Simulation summary

| Formula | Symmetry | Method | Remark | Result | observed |
|---|---|---|---|---|---|
| CsAcHgTe3 | Cmcm | HSE06 | - | computed electronic band gap 1.83 eV | - |
| Na<sub>2</sub>CuFeO<sub>4</sub> | P2/m | r2SCAN+U | - | formation energy per atom -1.48 eV per atom | - |
| Hg3MnS2F6 | P-3m1 | r2SCAN+U+rVV10 | the magnetic order is undecided | maximum atomic magnetic moment μ<sub>max</sub> 2.51 Bohr magnetons; J<sub>s</sub> 0.16 T; energy advantage of parallel spin alignment over the best alternative arrangement 0.0 meV per magnetic atom | - |
| Li<sub>3</sub>AlP<sub>2</sub> | Ibam | DD-r2SCANH | - | DD-r2SCANH minimum direct gap minus fundamental gap 0.00 eV | - |
| Nb<sub>4</sub>Co<sub>4</sub>Si<sub>7</sub> | I4/mmm | r2SCAN | - | crystal density 6.92 g/cm3; E<sub>hull</sub> (compound itself excluded from the hull) -38 meV per atom; cohesive energy (E<sub>coh</sub>) 5.79 eV per atom; DOS at the Fermi level 0.50 per eV per atom | - |
| LaTiOsO6 | P2/c | r2SCAN | - | formation energy per atom -2.65 eV per atom | - |
| RbCoF<sub>4</sub> | P4/mbm | r2SCAN | - | formation energy per atom -2.53 eV per atom | - |
| LaBe2H7 | P21/m | r2SCAN | - | crystal density 3.14 g/cm3; E<sub>hull</sub> (compound itself excluded from the hull) -12 meV per atom; cohesive energy (E<sub>coh</sub>) 3.13 eV per atom | - |
| Li<sub>3</sub>BiS<sub>3</sub> | R3c | r2SCAN | - | formation energy per atom -1.09 eV per atom | - |
| Li<sub>2</sub>YTl | Fm-3m | r2SCAN | - | crystal density 6.44 g/cm3; E<sub>hull</sub> (compound itself excluded from the hull) -7 meV per atom; cohesive energy (E<sub>coh</sub>) 2.66 eV per atom; DOS at the Fermi level 0.20 per eV per atom | - |
| LuCu3S3 | Cmc21 | r2SCAN | - | formation energy per atom -0.93 eV per atom | - |
| Sr<sub>2</sub>Co<sub>2</sub>O<sub>5</sub> | Pm | r2SCAN+U | - | current spin polarization along the optimal direction 0.0 %; largest altermagnetic band splitting 0.00 eV; average AM spin splitting 0.000 eV; altermagnetic (AM) stabilisation energy ΔE = min(E<sub>non</sub>-AM) − min(E<sub>AM</sub>) -9.4 meV per magnetic atom | - |
| BiAuSCl<sub>2</sub> | Cmcm | r2SCAN+rVV10 | - | crystal density 7.06 g/cm3; E<sub>hull</sub> (compound itself excluded from the hull) 67 meV per atom; cohesive energy (E<sub>coh</sub>) 3.10 eV per atom | - |
| o-YMO | - | r2SCAN | - | total magnetic moment per atom 0.00 μB/atom | YMnO3 (hexagonal, P63cm): saturation moment per atom 0.04 μB (in a saturating field, average per Mn over oxygen-deficient strained film on Al2O3 with coexisting ferromagnetic and antiferromagnetic regions, SQUID magnetometry) |
| AuIn<sub>2</sub>SnP<sub>3</sub> | P3m1 | HSE06 | - | computed electronic band gap 0.80 eV | - |
| TiTaGe | I4/mmm | a learned potential, which relaxed it where DFT didn't | - | relaxed volume (MLIP only) 16.97 A^3/atom; formation energy (MLIP relaxation, no DFT) -0.469 eV per atom; energy above hull (E<sub>hull</sub>) from relaxation with only a machine learning interatomic potential 82 meV per atom | - |
| MgI<sub>2</sub> (magnesium diiodide) | Pa-3 | r2SCAN+rVV10 | - | crystal density 4.81 g/cm3; E<sub>hull</sub> (compound itself excluded from the hull) 149 meV per atom; cohesive energy (E<sub>coh</sub>) 2.65 eV per atom | MgI2 (P-3m1): density 4.43 g/cm³ (observed density), cohesive energy 2.52 eV per atom (heats of formation) |
| Dy2O2BrCl | P4/nmm | PBE | - | formation energy per atom -3.01 eV per atom | - |
| Cs<sub>3</sub>Rb<sub>2</sub>Au<sub>5</sub> | C2/m | PBE | - | total magnetic moment per atom 0.00 μB/atom | - |
| GdPt<sub>2</sub>Si<sub>2</sub> | P4/nmm | r2SCAN | - | DOS at the Fermi level 0.43 per eV per atom | - |
| chalcopyrite GaAlAs<sub>2</sub> | - | r2SCAN | - | average volume per atom 22.8 A^3/atom | - |
| NaCuV2Cl6 | R3 | r2SCAN+U | - | E<sub>AFM</sub> − E<sub>FM</sub> at the same geometry -9.3 meV per magnetic atom; change in E<sub>AFM</sub> − E<sub>FM</sub> per 1% volume expansion 0.17 meV per magnetic atom; relative volume excess of the ferromagnetic state over the antiparallel spin state 0.11 %; FM/AFM ratio of local magnetic moment magnitudes 1.01; magnitude of the shift in the ferromagnetic stabilization energy relative to antiparallel order for a 1% larger cell volume 0.17 meV per magnetic atom; magnitude of the critical volume strain for the energy crossover of the two magnetic orderings 45.0 % | - |
| Li<sub>3</sub>Cu<sub>2</sub>Cr<sub>5</sub>Se<sub>10</sub> | R3m | r2SCAN+rVV10 | the magnetic order is undecided | total magnetic moment per atom 0.75 μB/atom | - |
| K2LiAlH6 | P63mc | r2SCAN | - | total magnetic moment per atom 0.00 μB/atom | - |